Simulation summary

orthorhombic calcium zirconium oxide, Ti replacing Ca (Ti_Ca), 1 in 8 / r²SCAN / net magnetic moment of the simulation cell (spin only) 2 Bohr magnetons / maximum site-projected spin moment 1.379 Bohr magnetons
chalcopyrite cadmium tin diphosphide, Co replacing Sn (Co_Sn), 1 in 8 / r²SCAN / net magnetic moment of the simulation cell (spin only) 1 Bohr magnetons / maximum site-projected spin moment 1.143 Bohr magnetons
BaSr2S3 (space group P-3m1, No. 164), neutral vacant Sr site (Va_Sr), 24-atom cell / r²SCAN / net magnetic moment of the simulation cell (spin only) 2 Bohr magnetons / maximum site-projected spin moment 0.270 Bohr magnetons
Sr2NbN3 (space group C2/c, No. 15), Hf replacing Nb (Hf_Nb), 1 in 4 / r2SCAN+D3(BJ)-ATM / net magnetic moment of the simulation cell (spin only) 1 Bohr magnetons / maximum site-projected spin moment 0.507 Bohr magnetons
Na2CdSTe (space group P3m1, No. 156), N replacing S (N_S), 16.7% N / r²SCAN / net magnetic moment of the simulation cell (spin only) 1 Bohr magnetons / maximum site-projected spin moment 0.805 Bohr magnetons
alpha-Ga2O3 (space group R-3c), Cu substituting for Ga, 1 in 16 / PBEsol+U / net magnetic moment of the simulation cell (spin only) 1.999 Bohr magnetons / maximum site-projected spin moment 0.920 Bohr magnetons
K2ScTlI6 (space group R3, No. 146), Ba replacing K (Ba_K) (site 1 of 2), 1 in 8 / mTASK / net magnetic moment of the simulation cell (spin only) 1 Bohr magnetons / maximum site-projected spin moment 0.304 Bohr magnetons
Sr2MnS2F2 (space group P-4m2, No. 115), Fe replacing Mn (Fe_Mn), 1 in 4 / r²SCAN / net magnetic moment of the simulation cell (spin only) 1 Bohr magnetons / maximum site-projected spin moment 4.243 Bohr magnetons